| Formula | Symmetry | System | Method | Remark | Result |
|---|---|---|---|---|---|
| amorphous In-Zn-O with In:Zn = 1:5 | - | Zn atom (bonded to 4 O; 3.43 Å from the defect) at an O vacancy holding one H (charge +1; as H on metal; the missing O was bonded to 1 In and 3 Zn; nearest metals Zn at 2.0 Å, Zn at 2.2 Å, In at 2.6 Å, Zn at 2.7 Å and Zn at 3.2 Å) | DFT (r2SCAN) | such values missed their lab check; a learned potential made the glass | ⁶⁷Zn quadrupolar coupling constant C_Q -10.6 MHz; η (EFG) 0.35 |
| amorphous form of Ga2O3 | - | O atom (bonded to 3 Ga at 1.87 to 1.90 Å), defect-free, melt-quenched sample 5 | r2SCAN with semicore states | such values missed their lab check; a learned potential made the glass | electric quadrupole coupling constant C_Q of the O-17 nucleus 6.19 MHz |
| gaseous GeMe(OH) | - | name: hydroxo(methyl)germanium | binary-encounter-Bethe (BEB) theory on G0W0 levels//ωB97X-D3(BJ) | not checked against measurements | ⟨σ_ion v⟩ for Maxwellian electrons at kT_e = 2 eV 3.6e-16 m³/s; ⟨σ_ion v⟩ for Maxwellian electrons at kT_e = 3 eV 2.4e-15 m³/s; ⟨σ_ion v⟩ for Maxwellian electrons at kT_e = 5 eV 1.4e-14 m³/s; ⟨σ_ion v⟩ for Maxwellian electrons at kT_e = 10 eV 6.8e-14 m³/s |
| cubic ZnS (F-43m) doped with Cl on 1.56% of the S sites (4.0×10²⁰ cm⁻³) | - | non-SOC calculation, ordered array of neutral impurities, host at its undoped r2SCAN lattice constants | DFT (r2SCAN) | the same calculation in HSE06 missed its lab check | calculated shift in bandgap energy from the undoped to the doped crystal (host-like band edges) -0.031 eV |
| amorphous In-Ga-Zn oxide (In:Ga:Zn = 5:1:3) | - | In atom (bonded to 5 O and 1 H; to 6 O without the defect; 1.89 Å from the defect) at an O vacancy with one H 2.5 Å away (charge -1; as H on metal; the missing O was bonded to 2 In, 1 Ga and 1 Zn; the metals nearest to the vacant site are In at 1.8 Å, In at 1.9 Å, In at 2.7 Å, In at 3.3 Å and Ga at 3.6 Å) | DFT (r2SCAN) | not checked against measurements; a learned potential made the glass; it may ionize in a larger cell; metals trap two of the electrons, and in HSE06 such forms are almost never as stable as charge +1; without the cell's charged background, about 0.2 eV higher per unit of positive charge; with the core hole its sign may differ | In 1s BE shift (initial state only) vs. mean In BE of the defect-free film 0.50 eV; change in the atom's initial-state In 1s binding energy on introducing the defect 0.12 eV |
| Si-site vacancy close to the SiO2/Si0.75Ge0.25(001) interface with relaxed Si0.75Ge0.25 | - | distance into Si0.75Ge0.25 from interface 1: 7.9 Å, first coordination shell of 1 Ge and 3 Si | hybrid DFT (HSE06) | one site in one model; the defect moves or rebonds away from this site; this method missed its lab check | effective U for charge state 0 0.47 eV; effective U for charge state -1 0.29 eV |
| rutile germanium dioxide | P4_2/mnm | complex of substitutional Si on the Ge site and substitutional N on the O site, charge 0, spin 1/2, about C2v symmetry, nucleus: N with 1 Si at 1.89 Å and 2 Ge at 1.93 Å, part of the defect and with the most spin | PBEsol on HSE06 geometries | - | isotropic part of the nitrogen-14 hyperfine tensor 23.9 MHz; nitrogen-14 anisotropic hyperfine parameter (A∥ − a)/2 37.3 MHz; ¹⁴N NQCC 3.07 MHz; ∫(ρ↑ − ρ↓) dV over the atom's Voronoi cell 0.791 electrons |
| baddeleyite-type hafnium oxide | - | complex of substitutional Sn on the Hf site and substitutional S on the O site, charge -1, spin 1/2, on the O site with 3 Hf at a mean 2.08 Å, about C1 symmetry, nucleus: S with 1 Sn at 2.38 Å, 3 Hf at 2.39 to 3.06 Å and 1 O at 2.69 Å, part of the defect, 2.38 Å from the atom with the most spin | DD-PBE0 on HSE06 geometries | this charge is never the stable one; the isotropic part lacks core polarization | isotropic ³³S hyperfine constant 42.8 MHz; ³³S anisotropic hf interaction constant b (A_parallel = a_iso + 2b) 15.3 MHz |
| monoclinic ZrO2 | P21/c | Nb on Zr's site next to a vacancy of O, in its lowest form at each charge | hybrid DFT (HSE06) | the supercell may bias an open shell's anisotropy; not checked against measurements | strain derivative of the formation energy in charge state 0 under tensile biaxial strain in the (001) plane 40 meV/%; strain derivative of the defect formation energy under uniaxial tension along [100], charge state 0 10 meV/% |
| bixbyite indium oxide | Ia-3 | substitutional P on the O site, 1×10²⁰ cm⁻³ defects in the +3 charge state, P displaced on relaxation into an interstitial–vacancy-like pair, without phonon–carrier scattering | r2SCAN + T-matrix and Boltzmann transport | this method missed its lab check on dopants that give free carriers; the defect's scattering is probably a little low | ⟨τph-def⁻¹⟩ at 0.5 THz (IFC perturbation only) 0.38 ns⁻¹; ⟨τph-def⁻¹⟩ at 1 THz (IFC perturbation only) 7.8 ns⁻¹; ⟨τph-def⁻¹⟩ at 1.5 THz (IFC perturbation only) 77 ns⁻¹; ⟨τph-def⁻¹⟩ at 2 THz (IFC perturbation only) 220 ns⁻¹; ⟨τph-def⁻¹⟩ at 3 THz (IFC perturbation only) 180 ns⁻¹; ⟨τph-def⁻¹⟩ at 4 THz (IFC perturbation only) 170 ns⁻¹ |
| α-cristobalite SiO2(101) with a single-silanol density of 4.9 nm⁻² | - | band of the O-C stretch of CH3 bonded to O (the 3rd highest in wavenumber of 3 such; one mode per cell) at the reacting site before the step O-Hf(OMe)3* + H2S → O-Hf(OMe)2(SH)* + MeOH (earlier: Hf(OMe)4 monomer binds at O-H and loses OMe as MeOH), cell covering 1.6 square nanometres | DFT (PBEsol) | such values missed their lab check in r2SCAN+rVV10 | band position (harmonic approximation) 1067 cm^-1 |
| Zr solute at the (20-21)[1-210] symmetrical tilt grain boundary in hcp Ru | - | solute coverage of one atom per 0.72 nm² | DFT (PBEsol) | only its sign in r2SCAN was checked against measurements | Rice-Wang change in cleavage work per impurity atom (negative when embrittling), impurity at its minimum-energy site on either cleaved surface -0.77 eV |